| Crystal | Space group | Method | Result |
|---|---|---|---|
| CuMg5O6 | C2/m | r2SCAN+U | E_f -2.6 eV per atom |
| Ga2Se2S | Imm2 | HSE06 with spin-orbit coupling | HSE06 band gap including spin–orbit coupling 2.25 eV |